First-principles data

| compound | space group | case | theory | remark | shortest As–O bond length, q = +7 [Å] | As off-site displacement, q = +7 [Å] |
|---|---|---|---|---|---|---|
| WO3 | P21/c | As on O's site, on the 4e site with 2 W neighbours at a mean 1.91 Å | HSE06 hybrid DFT | this charge state isn't settled | 1.78 | 2.08 |